DFT results

When Si on Al's site next to Ti on Al's site in wurtzite AlN [P63mc] (charge +1, spin 1/2, about C1 symmetry, nucleus: Al with 4 N at 1.88 to 1.90 Å, 3.02 Å from the atom with the most spin) is calculated with HSE06 (remark: the isotropic part lacks core polarization), the ²⁷Al principal hyperfine constant A_ii (smallest in magnitude) is 13.7 MHz, the ²⁷Al principal hyperfine constant A_ii (middle in magnitude) is 14.4 MHz and the ²⁷Al principal hyperfine constant A_ii (largest in magnitude) is 16.3 MHz.
When Si on Al's site next to Zn on Al's site in alpha-Al2O3 [R-3c] (charge -1, spin 1/2, about C1 symmetry, nucleus: Al with 6 O at 1.84 to 1.97 Å, 3.37 Å from the atom with the most spin) is calculated with HSE06 (remark: this charge is never the stable one; the isotropic part lacks core polarization), the ²⁷Al principal hyperfine constant A_ii (smallest in magnitude) is 17.1 MHz, the ²⁷Al principal hyperfine constant A_ii (middle in magnitude) is 17.2 MHz and the ²⁷Al principal hyperfine constant A_ii (largest in magnitude) is 20.4 MHz.